{"compound": "tetragonal CaBi₂SiO₆", "space_group": "#132", "method": "r2SCAN", "calculated smallest direct gap [eV]": 1.49}
{"compound": "rhombohedral Sr₂SeI₂", "space_group": "#166", "method": "r²SCAN+rVV10", "G-modulus [GPa]": 11, "modulus of elasticity in tension [GPa]": 27}
{"compound": "triclinic Y₈Si", "space_group": "#2", "method": "r2SCAN", "heat of formation [eV atom⁻¹]": -0.2}
{"compound": "triclinic K₂Mn₇Fe₄O₂₀(OH)₂", "space_group": "#2", "method": "r²SCAN+U", "remark": "the magnetic order is undecided", "magnetization M [μ_B/atom]": 0.0}
{"compound": "rhombohedral ordered Rb₀.₅Li₀.₅FeO₂", "space_group": "#146", "method": "r²SCAN+U", "heat of formation [eV atom⁻¹]": -1.8}
{"compound": "monoclinic BaFe₂TiO₆", "space_group": "#12", "method": "r²SCAN+U", "heat of formation [eV atom⁻¹]": -2.5}
{"compound": "antiperovskite Fe₃PtN", "system": "double counting: fixed, bands: r2scan, kelvin: 600", "method": "r²SCAN+DMFT at 600 K with a fixed double counting", "percentage of magnetic-ion-derived states at the poorer edge of the DMFT gap Eg, reported as 0 if Eg is zero or set by a wide band [%]": 0.00, "DMFT average long-lived local moment per Fe atom [Bohr magnetons]": 1.72}
{"compound": "orthorhombic NaSrSb", "space_group": "#62", "method": "HSE06", "calculated smallest direct gap [eV]": 1.76}
{"compound": "cubic Co₅Ga₈", "space_group": "#221", "system": "double counting: fixed, bands: pbesol, kelvin: 600", "method": "PBEsol+DMFT at 600 K with a fixed double counting, paramagnetic", "paramagnetic DMFT band gap [eV]": 0.0, "DMFT mass enhancement 1/Z": 1.35, "DMFT electronic specific heat coefficient per formula unit [mJ/(mol K²)]": 28.5, "largest long-lived local moment of the paramagnet along a single axis from dynamical mean-field theory [Bohr magnetons]": 0.23, "largest instantaneous local magnetic moment along one axis from DMFT [Bohr magnetons]": 1.40}
{"compound": "Ba2BeP2", "space_group": "Ibam", "method": "SCAN", "volumetric mass density [g/cm^3]": 4.29}
{"compound": "cubic Co₂₁Sn₂B₆", "space_group": "#225", "method": "r2SCAN", "magnetization M [μ_B/atom]": 0.9, "experimental value": "saturation moment per atom 0.514 μB (tau (Cr23C6 type), per Co atom, extrapolated to 0 K and infinite field)"}
{"compound": "triclinic PtSnO", "space_group": "#2", "method": "r²SCAN+rVV10", "cell volume per atom [Å³/atom]": 15}
{"compound": "TcCoB4", "space_group": "Pmn21", "method": "a learned potential, on a structure that the potential relaxed and DFT didn't", "V_MLIP (MLIP-relaxed geometry, not DFT-relaxed) [Å³/atom]": 8.14, "MLFF formation energy E_form of the MLFF-optimised structure without DFT re-optimisation [eV atom⁻¹]": -0.124, "ML-potential decomposition energy (negative if stable, structure relaxed by the potential and not by DFT) [meV/atom]": 213}
{"compound": "rhombohedral CuGa₂Si₂", "space_group": "#166", "method": "r2SCAN", "heat of formation [eV atom⁻¹]": 0.2}
{"compound": "ZrSi2S6", "space_group": "P21/c", "method": "r²SCAN+rVV10", "heat of formation [eV atom⁻¹]": -1.1}
{"compound": "rhombohedral perovskite BiAlO₃", "method": "r²SCAN+rVV10", "volumetric mass density [g/cm^3]": 8.59, "decomposition energy ΔEd (compound minus competing phases) [meV/atom]": 29, "atomization energy per atom [eV atom⁻¹]": 5.29, "experimental value": "density 8.201 g/cm³ (perovskite, from unit-cell volume)"}
{"compound": "monoclinic Ga₃WN₅", "space_group": "#4", "method": "r2SCAN", "cell volume per atom [Å³/atom]": 13}
{"compound": "monoclinic LiB₂H₇", "space_group": "#5", "method": "r2SCAN", "magnetization M [μ_B/atom]": 0.0}
{"compound": "tetragonal PdAu", "space_group": "#141", "system": "(112) surface", "method": "r2SCAN", "surface energy σ [J/m²]": 1.2}
{"compound": "monoclinic NiMn₂O₄", "space_group": "#8", "method": "r²SCAN+U", "G-modulus [GPa]": 53, "modulus of elasticity in tension [GPa]": 145}
{"compound": "hexagonal AlTiSe₃", "space_group": "#194", "method": "r²SCAN+rVV10", "remark": "the magnetic order is undecided", "maximum local magnetic moment [Bohr magnetons]": 0.78, "saturation magnetization [T]": 0.10, "unsigned degree of spin polarisation at EF [%]": 79, "lowest energy among non-FM spin configurations, referenced to FM [meV per magnetic atom]": 0.0}
{"compound": "monoclinic Cu₃As₂", "space_group": "#12", "method": "r²SCAN+rVV10", "volumetric mass density [g/cm^3]": 7.31, "decomposition energy ΔEd (compound minus competing phases) [meV/atom]": 14, "atomization energy per atom [eV atom⁻¹]": 3.69, "Fermi-level density of states [per eV per atom]": 0.21}
{"compound": "monoclinic ordered In₀.₅Ga₀.₅VO₃", "space_group": "#8", "method": "r²SCAN+U", "maximum local magnetic moment [Bohr magnetons]": 1.53, "saturation magnetization [T]": 0.20, "lowest energy among non-FM spin configurations, referenced to FM [meV per magnetic atom]": -17}
{"compound": "tetragonal Li₃FeN₂", "space_group": "#122", "method": "r2SCAN", "largest altermagnetic splitting between spin-up and spin-down bands [eV]": 0.25, "average altermagnetic (AM) splitting of opposite-spin bands [eV]": 0.047, "energy of the lowest non-altermagnetic order relative to the lowest altermagnetic order [meV per magnetic atom]": 127.3}